Q: What does r²SCAN+D3(BJ) give for the (100) surface plane of TiWO3 [#12] (t_film = 10.4 Å)?
A: The surface energy σ is 1.66 J/m2.

Q: What does r²SCAN+rVV10 give for the (11-20) surface plane of MgY2CoO6 [#148] (t_film = 5.4 Å) (remark: doubtful: it includes the strain energy of another functional's geometry)?
A: The surface energy σ is 1.40 J/m2.

Q: What does HSE06 give for the (001) surface plane of CuIn4 [#125] (t_film = 5.8 Å) (remark: doubtful: it includes the strain energy of another functional's geometry)?
A: The surface energy σ is 0.41 J/m2.

Task: estimate the EAM (force field) result for the (001) surface of TiPd2 [I4/mmm] (12.9 Å film).
Answer: surface energy σ 1.62 J/m2

Task: estimate the HSE06 result for the (11-20) surface plane of Pb2CdSnSe4 [#160] (t_film = 10.5 Å).
Answer: surface energy σ 0.27 J/m2

Q: What does r²SCAN give for the (110) surface plane of Ba4SrZn5 [#123] (t_film = 8.4 Å)?
A: The surface energy σ is 0.50 J/m2.

Task: estimate the LDA result for the (110) surface plane of CaSnO3 [#63] (t_film = 12.0 Å) (remark: doubtful: it includes the strain energy of another functional's geometry).
Answer: surface energy σ 1.75 J/m2

Q: What does r²SCAN give for the (100) surface of KAg2PSe4 [I-42m] (6.8 Å film)?
A: The surface energy σ is 0.17 J/m2.